Calculated properties

polar o-phase (Pca21) Hf0.5Zr0.5O2 (101) film with 8 layers of metal ions and vacuum on both sides, polar direction c, Hf/Zr/Hf/Zr plane sequence, each surface loses 3 O and gains as many NH per 37 Å² cell
functional: r2SCAN+rVV10
remark: not checked against measurements; includes the effect of the field from its faces' net charge; it may have no barrier to the lower form; only metastable
area-normalized excess energy ΔE/2A (average of both faces, relative to the crystal and free NH3 and H2O at 0 K): 3.711 J m-2
relative energy (references: monoclinic P21/c bulk, free NH3 and free H2O, 0 K): 1104.2 meV per cation
surface functionalization energy per O replaced by NH (from the bare film, reactant NH3, byproduct H2O, negative if downhill): 1.152 eV
ΔE above the lowest-energy configuration found for the same film: 76 meV per cation

free-standing (001) slab of monoclinic (P21/c) HfO2 with 4 cation layers, equilibrium in-plane lattice, per-area values based on the as-cut area, adsorbate-free
functional: PBEsol on r2SCAN+rVV10 geometries
remark: not checked against measurements; the film left that phase as it relaxed, and what it became depends on the search
slab energy in excess of the bulk crystal divided by the total area of both surfaces: 1.090 J m-2
relative energy with the bulk monoclinic (P21/c) phase set to zero: 448.5 meV per cation
absolute electrostatic potential energy difference between the vacuum regions on either side of the slab: 0.00 eV

a free-standing (011) film of 3 cation layers cut from antipolar orthorhombic (Pbca) ZrO2, indexed on a 10.1 × 5.3 × 5.1 Å cell, bare
functional: one-shot HSE06 on r2SCAN+rVV10 orbitals and geometries
remark: not checked against measurements; the film left that phase as it relaxed, and what it became depends on the search
slab energy in excess of the bulk crystal divided by the total area of both surfaces: 1.299 J m-2
relative energy with the bulk monoclinic (P21/c) phase set to zero: 1050.4 meV per cation